First-principles data

Crystal & Symmetry & System & Functional & ΔE$_{ads}$ of undissociated H$_{2}$ (relaxed and computed with an ML potential) [eV] \\
\hline
(31$\bar{1}$)-oriented monoclinic Hf$_{2}$Ti$_{2}$N$_{3}$ surface & C2/m & - & PET-MAD & -0.21 \\
(112)-oriented tetragonal UNiRu$_{2}$ surface & P4/mmm & - & PET-MAD & -0.64 \\
CrWO4 & Cmmm & (010) surface & PET-MAD & -0.57 \\
ScHfN2 & R-3m & (10-14) surface & PET-MAD & -0.07 \\
(001)-oriented orthorhombic BaCu$_{3}$O$_{4}$ surface & Cmmm & - & PET-MAD & -0.11 \\
(010)-oriented monoclinic SrP$_{2}$ surface & P2$_{1}$/c & - & PET-MAD & -0.09 \\
NbNiP & Pnma & (210) surface & PET-MAD & -0.24 \\
(001)-oriented tetragonal ZrIr$_{2}$Si$_{2}$ surface & I4/mmm & - & PET-MAD & -0.57 \\
(102)-oriented orthorhombic ScZr$_{3}$C$_{3}$O surface & Amm2 & - & PET-MAD & -0.18 \\
(112)-oriented tetragonal MoB surface & I4$_{1}$/amd & - & PET-MAD & -0.40 \\
CaIrO3 & Cmcm & (010) surface & PET-MAD & -0.12 \\
(10$\bar{1}$10)-oriented rhombohedral Ti$_{2}$Ta$_{2}$NbC$_{5}$ surface & R3m & - & PET-MAD & -0.07 \\
(11$\bar{1}$)-oriented monoclinic Ca$_{2}$Ir$_{2}$Al surface & C2/c & - & PET-MAD & -0.06 \\